formula & space group & case & functional & result \\
\hline
In$_{3}$Se$_{2}$S$_{2}$ & C2/m & (001) in-plane biaxial strain of -1.5% & PBEsol & electronic DOS in a window of about ±0.2 eV centered on the Fermi energy 0.183 states/eV per atom; E$_{strained}$ − E$_{unstrained}$ 3.492 meV atom⁻¹; average of the two in-plane principal stresses (tension taken as positive) -1.635 GPa \\
CrFe4Pd & F-43m & - & r2SCAN & electronic DOS in a window of about ±0.2 eV centered on the Fermi energy 0.678 states/eV per atom; DOS spin polarization near E$_{F}$ -32.86 %; max. atomic spin moment m$_{s}$ 3.474 μB \\